Computed values

We ran PBEsol on Cs<sub>2</sub>NaInBr<sub>6</sub> (Fm-3m) and found that its a-axis length is 11.08 Å, its mass density is 4.314 g cm⁻³ and its mean distance to the closest neighbouring atom is 2.939 Å.

When RePtS<sub>3</sub>Se (P3m1) is calculated with r2SCAN, the N(E) within ~0.2 eV of E<sub>F</sub> is 0.418 states/eV per atom, the spin polarization near the Fermi level is 82.88 % and the largest on-site spin moment is 0.729 μB.